Compound; Space group; Method; Mixing energy relative to SeO3 and WO3 in the P6322 structure [meV/atom]
trigonal WSeO6; P312, trigonal; DFT (r2SCAN); -36.93
W3SeO12; C2; DFT (PBEsol); 3.775